When Ga placed in a single Ti vacancy 1.3 Å below the γ-TiAl(110) surface with Al termination (Miller indices refer to the four-atom cell) is calculated with r²SCAN+rVV10 on rescaled rev-vdW-DF2 geometries (remark: the same calculation in rev-vdW-DF2 missed its lab check on pure metals; the slab may have a lower magnetic state), the formation energy of substitutional Ga at the Ti site relative to GaH3(g) − 3/2 H2(g) and Ti(s) is -1.62 eV and the ΔE_seg (this site minus the equivalent site at 4.2 Å depth) is -0.14 eV. We ran rev-vdW-DF2 on gallium substituted for one ruthenium atom 2.2 Å beneath the CsCl-type RuSi(110) surface terminated by both ruthenium and silicon (remark: this method missed its lab check on pure metals) and found that its formation energy of substitutional Ga at the Ru site relative to GaH3(g) − 3/2 H2(g) and Ru(s) is 0.83 eV and its ΔE_seg (this site minus the equivalent site at 4.2 Å depth) is -0.85 eV. When Ag in place of one Pt atom 1.0 Å below the Si-terminated PtSi(011) surface (axes b < a < c, Ag relaxes off the site) is calculated with r²SCAN+rVV10 on rescaled rev-vdW-DF2 geometries (remark: the same calculation in rev-vdW-DF2 missed its lab check on pure metals), the substitutional energy of Ag at the Pt site (μ_Ag and μ_Pt from the pure solids) is 1.93 eV and the ΔE_seg (this site minus the equivalent site at 4.0 Å depth) is -0.41 eV. We ran BEEF-vdW on rescaled rev-vdW-DF2 geometries on Pt in place of one Ru atom 2.1 Å below the Ru(0001) surface (remark: the same calculation in rev-vdW-DF2 missed its lab check on pure metals) and found that its substitutional energy of Pt at the Ru site (μ_Pt and μ_Ru from the pure solids) is 0.30 eV and its ΔE_seg (this site minus the equivalent site at 4.2 Å depth) is 0.32 eV. We ran r²SCAN+rVV10 on rescaled rev-vdW-DF2 geometries on MoSi2(112) (tetragonal, Si termination) with Ta on one top-plane Si site (remark: the same calculation in rev-vdW-DF2 missed its lab check on pure metals) and found that its substitutional energy of Ta at the Si site (μ_Ta and μ_Si from the pure solids) is 1.47 eV and its ΔE_seg (this site minus the equivalent site at 4.4 Å depth) is -0.21 eV. When N_Si defect 4.6 Å beneath the Si/Ti-terminated (131) surface of C54 TiSi2 (lattice parameters a < b < c, N moves off the lattice site on relaxation) is calculated with BEEF-vdW on rescaled rev-vdW-DF2 geometries (remark: the same calculation in rev-vdW-DF2 missed its lab check on pure metals), the formation energy of substitutional N at the Si site relative to NH3(g) − 3/2 H2(g) and Si(s) is 2.82 eV. When a single Br_Si defect 4.5 Å beneath the Si-terminated IrSi(011) surface (indexed with b < a < c) is calculated with r²SCAN+rVV10 on rescaled rev-vdW-DF2 geometries (remark: the same calculation in rev-vdW-DF2 missed its lab check on pure metals; a whole plane shifted sideways, so it may depend on the slab's size), the ΔE for host + HBr(g) → host with Br replacing one Si + ½ H2(g) + Si(s) is 4.17 eV. We ran BEEF-vdW on rescaled rev-vdW-DF2 geometries on W in place of one Si atom in the top plane of the Ni/Si-terminated NiSi(010) surface (axes b < a < c) (remark: the same calculation in rev-vdW-DF2 missed its lab check on pure metals) and found that its substitutional energy of W at the Si site (μ_W and μ_Si from the pure solids) is 2.75 eV and its ΔE_seg (this site minus the equivalent site at 5.0 Å depth) is -0.40 eV. We ran RPBE on rescaled rev-vdW-DF2 geometries on a single Mg dopant replacing a host atom 1.8 Å under the Cu(100) surface (remark: the same calculation in rev-vdW-DF2 missed its lab check on pure metals) and found that its substitutional energy of Mg at the Cu site (μ_Mg and μ_Cu from the pure solids) is -0.13 eV and its ΔE_seg (this site minus the equivalent site at 5.4 Å depth) is 0.00 eV. We ran rev-vdW-DF2 on one magnesium atom incorporated in MnP-type RhSi at the silicon lattice site 1.4 Å below the (011) surface terminated by silicon (indexed with b < a < c) (remark: this method missed its lab check on pure metals) and found that its substitutional energy of Mg at the Si site (μ_Mg and μ_Si from the pure solids) is 1.61 eV and its ΔE_seg (this site minus the equivalent site at 4.2 Å depth) is 0.12 eV. We ran BEEF-vdW on rescaled rev-vdW-DF2 geometries on substitutional Zn at the Nb site 3.3 Å below the Si-terminated NbSi2(10-12) surface (remark: the same calculation in rev-vdW-DF2 missed its lab check on pure metals) and found that its substitutional energy of Zn at the Nb site (μ_Zn and μ_Nb from the pure solids) is 3.21 eV and its ΔE_seg (this site minus the equivalent site at 4.1 Å depth) is -0.48 eV. When the CoSi(100) slab with one O atom substituted at the Si site 4.4 Å below its Co/Si-terminated surface (O moves off-site on relaxation) is calculated with r²SCAN+rVV10 on rescaled rev-vdW-DF2 geometries (remark: the same calculation in rev-vdW-DF2 missed its lab check on pure metals; the slab may have a lower magnetic state; the clean slab may be magnetic), the E_sub (O from H2O(g) − H2(g), Si to Si(s)) is 4.12 eV. We ran r²SCAN+rVV10 on rescaled rev-vdW-DF2 geometries on the Si-terminated TaSi2(10-12) slab with one Ni atom substituted for Si in its uppermost atomic plane (Ni moves off-site on relaxation) (remark: the same calculation in rev-vdW-DF2 missed its lab check on pure metals) and found that its substitutional formation energy referenced to ferromagnetic solid Ni and to solid Si is 1.33 eV and its ΔE_seg (this site minus the equivalent site at 4.2 Å depth) is 0.17 eV. We ran RPBE on rescaled rev-vdW-DF2 geometries on a single Si dopant replacing a host atom 3.0 Å under the Mo(100) surface (remark: the same calculation in rev-vdW-DF2 missed its lab check on pure metals) and found that its substitutional energy of Si at the Mo site (μ_Si and μ_Mo from the pure solids) is -0.56 eV and its ΔE_seg (this site minus the equivalent site at 4.6 Å depth) is -0.50 eV. When Hf_Al in the topmost plane of θ-CuAl2(001) (Al termination) is calculated with RPBE on rescaled rev-vdW-DF2 geometries (remark: the same calculation in rev-vdW-DF2 missed its lab check on pure metals; run without spin, though it may be magnetic), the substitutional energy of Hf at the Al site (μ_Hf and μ_Al from the pure solids) is 0.20 eV and the ΔE_seg (this site minus the equivalent site at 4.7 Å depth) is 0.51 eV. We ran BEEF-vdW on rescaled rev-vdW-DF2 geometries on one Cl atom replacing one Al atom 1.1 Å under the Al-terminated (110) face of Al3Ti (Cl relaxes off the site) (remark: the same calculation in rev-vdW-DF2 missed its lab check on pure metals) and found that its ΔE for host + HCl(g) → host with Cl replacing one Al + ½ H2(g) + Al(s) is 0.96 eV and its ΔE_seg (this site minus the equivalent site at 4.0 Å depth) is -0.91 eV. When a single In_Al defect in the first atomic layer of NiAl(110) (Al/Ni termination) is calculated with BEEF-vdW on rescaled rev-vdW-DF2 geometries (remark: the same calculation in rev-vdW-DF2 missed its lab check on pure metals), the formation energy of substitutional In at the Al site relative to InH3(g) − 3/2 H2(g) and Al(s) is -1.73 eV and the ΔE_seg (this site minus the equivalent site at 4.2 Å depth) is -1.35 eV. When Si in place of one Co atom in the top plane of the ferromagnetic Co(0001) surface is calculated with BEEF-vdW on rescaled rev-vdW-DF2 geometries (remark: the same calculation in rev-vdW-DF2 missed its lab check on pure metals), the Si-on-Co substitutional formation energy E_form with chemical potentials from the elemental solids (Co ferromagnetic) is -1.28 eV and the ΔE_seg (this site minus the equivalent site at 4.0 Å depth) is -0.43 eV. When Pt in place of one Al atom in the top plane of the Al/Ir-terminated IrAl(110) surface is calculated with BEEF-vdW on rescaled rev-vdW-DF2 geometries (remark: the same calculation in rev-vdW-DF2 missed its lab check on pure metals), the substitutional energy of Pt at the Al site (μ_Pt and μ_Al from the pure solids) is 2.07 eV and the ΔE_seg (this site minus the equivalent site at 4.4 Å depth) is -1.32 eV. When substitutional Sc at the Ru site 4.3 Å below the Al-terminated RuAl(100) surface is calculated with r²SCAN+rVV10 on rescaled rev-vdW-DF2 geometries (remark: the same calculation in rev-vdW-DF2 missed its lab check on pure metals), the substitutional energy of Sc at the Ru site (μ_Sc and μ_Ru from the pure solids) is 0.30 eV. When substitutional Ti on one Si site 4.4 Å below the Si-terminated (112) surface of tetragonal WSi2 is calculated with rev-vdW-DF2 (remark: this method missed its lab check on pure metals), the substitutional energy of Ti at the Si site (μ_Ti and μ_Si from the pure solids) is 0.55 eV. We ran BEEF-vdW on rescaled rev-vdW-DF2 geometries on As in place of one Al atom 4.1 Å below the Al/Co-terminated CoAl(110) surface (remark: the same calculation in rev-vdW-DF2 missed its lab check on pure metals) and found that its formation energy of substitutional As at the Al site relative to AsH3(g) − 3/2 H2(g) and Al(s) is 0.74 eV. When substitutional aluminum on an tungsten site in a-W39Si23N38 (site-averaged) is calculated with PBEsol on r²SCAN geometries (remark: not checked against measurements; a learned potential made the glass), the substitutional energy with respect to bulk aluminum and bulk tungsten is -0.35 eV. We ran RPBE on rescaled rev-vdW-DF2 geometries on one Pt dopant at a first-layer Al lattice site of the Al(111) slab (remark: the same calculation in rev-vdW-DF2 missed its lab check on pure metals) and found that its substitutional energy of Pt at the Al site (μ_Pt and μ_Al from the pure solids) is -1.84 eV.